| Formula | Symmetry | Case | Method | Moles of Cu atoms taken up per mole of host formula units |
|---|---|---|---|---|
| MgP4 | P21/c | element: Cu | the filling of voids (a learned potential's choice of filling) | 0.67 |